DFT results

With PBE, we obtain for monoclinic RuIr (space group No. 12) (remark: doubtful: it includes the strain energy of another functional's geometry) an energy of mixing from Ru and Ir in the P63/mmc structure of -82.41 meV/atom.